DFT results

| formula | space group | case | theory | result |
|---|---|---|---|---|
| orthorhombic NiY₂Ge₆ | Cmce | wavelength: 633, thickness: 10 | r²SCAN | yellowness (b*) 2; C* 2; α_sol (flat surface) 44 %; luminous transmittance in daylight (10 nm film) 16 %; photon-energy span of the hyperbolic band 0.00 eV; polarization contrast in reflectance at 633 nm 8 points |
| orthorhombic Pr₃SbTe₂ | Immm | wavelength: 633, thickness: 10 | GGA-PBEsol | yellowness (b*) -5; C* 6; α_sol (flat surface) 56 %; luminous transmittance in daylight (10 nm film) 47 %; photon-energy span of the hyperbolic band 0.00 eV; polarization contrast in reflectance at 633 nm 1 points |
| orthorhombic CrHfSi | Pnma | wavelength: 555, thickness: 200 | GGA-PBEsol | yellowness (b*) 7; C* 8; α_sol (flat surface) 43 %; luminous transmittance in daylight (200 nm film) 0.00 %; photon-energy span of the hyperbolic band 0.00 eV; polarization contrast in reflectance at 555 nm 4 points |
| rhombohedral Pd₃Ca₂Ge | R3̄m | wavelength: 1240, thickness: 10 | r²SCAN | yellowness (b*) 10; C* 10; α_sol (flat surface) 37 %; luminous transmittance in daylight (10 nm film) 35 %; photon-energy span of the hyperbolic band 0.00 eV; polarization contrast in reflectance at 1240 nm 8 points |
| Mn4Co5Ga | R-3m | wavelength: 300, thickness: 10 | r²SCAN | yellowness (b*) -3; C* 4; α_sol (flat surface) 43 %; luminous transmittance in daylight (10 nm film) 23 %; photon-energy span of the hyperbolic band 0.00 eV; polarization contrast in reflectance at 300 nm 2 points |
| orthorhombic Al₃Sc₇ | Immm | wavelength: 800, thickness: 10 | GGA-PBEsol | yellowness (b*) 4; C* 5; α_sol (flat surface) 43 %; luminous transmittance in daylight (10 nm film) 33 %; photon-energy span of the hyperbolic band 0.00 eV; polarization contrast in reflectance at 800 nm 6 points |
| monoclinic AgIrNd₂ | P2₁/m | wavelength: 350, thickness: 10 | GGA-PBEsol | yellowness (b*) -2; C* 2; α_sol (flat surface) 43 %; luminous transmittance in daylight (10 nm film) 23 %; photon-energy span of the hyperbolic band 0.00 eV; polarization contrast in reflectance at 350 nm 5 points |
| monoclinic W₁₁Ta₅ | Pm | wavelength: 633, thickness: 10 | GGA-PBEsol | yellowness (b*) 2; C* 3; α_sol (flat surface) 35 %; luminous transmittance in daylight (10 nm film) 18 %; photon-energy span of the hyperbolic band 0.00 eV; polarization contrast in reflectance at 633 nm 1 points |